{"compound": "TaF4", "space_group": "I4/mmm", "system": "-1% biaxial strain in the (001) plane", "method": "rVV10", "lowest optical phonon frequency at Γ (imaginary shown as negative) [1/cm]": 112.9}
{"compound": "tetragonal Mn2CoFe3", "space_group": "P4/mmm, no. 123", "system": "under 5 GPa pressure", "method": "DFT (PBEsol)", "remark": "doubtful", "lowest optical phonon frequency at Γ (imaginary shown as negative) [1/cm]": 131.8}
{"compound": "tetragonal Rh2BaGeAs", "space_group": "I4mm, no. 107", "system": "+1.5% equibiaxial strain in (001)", "method": "HSE06 hybrid DFT", "lowest optical phonon frequency at Γ (imaginary shown as negative) [1/cm]": 78.73}
{"compound": "delta-AuSn", "space_group": "P63/mmc", "system": "+1% uniaxial strain along [0001], other dimensions held", "method": "rev-vdW-DF2", "lowest optical phonon frequency at Γ (imaginary shown as negative) [1/cm]": 47.77}